CaCo2SiPb in I4mm by MACE-MPA-0 (machine-learned potential) -> shear modulus (Hill average) 34.43 GPa, Young's modulus (Hill average) 87.02 GPa, elastic constant C11 106.7 GPa, elastic constant C12 46.07 GPa, elastic constant C13 46.19 GPa, elastic constant C33 72.22 GPa
MgZr4Ag in P4/mmm by PBEsol (remark: without LO-TO splitting) -> highest zone-center phonon 217 cm-1
SrBi2O6 in P-31m, +4.5% equibiaxial strain in (10-10), other strain components zero by PBEsol (remark: without LO-TO splitting) -> highest zone-center phonon 523 cm-1
TaIrCoAl in P4mm by LDA -> density of states within about 0.2 eV of the Fermi level 0.596 states/eV per atom, mean Fermi velocity 4.627 10⁵ m/s
Mn2CoZn in P4mm, pressure: 10 GPa by HSE06 (remark: doubtful; without LO-TO splitting) -> highest zone-center phonon 280 cm-1
Nb2WTiSi4 in Pmm2 by HSE12 -> density of states within about 0.2 eV of the Fermi level 0.275 states/eV per atom
Mg4Hg3S6Se in R3m, pressure: 1 GPa by HSE06 -> volume 24 Å³/atom
TiMo3Si2 in Fmm2 by PET-MAD-S 1.6 (machine-learned potential) -> shear modulus (Hill average) 116.4 GPa, Young's modulus (Hill average) 289.5 GPa, highest zone-centre vibration of the computed cell 448.2 cm⁻¹, energy of mixing from Ti2Si and Mo2Si in the I4/mcm structure -44.71 meV/atom, Poisson's ratio (Hill average) 0.244, longitudinal speed of sound in a polycrystal 6.785 km/s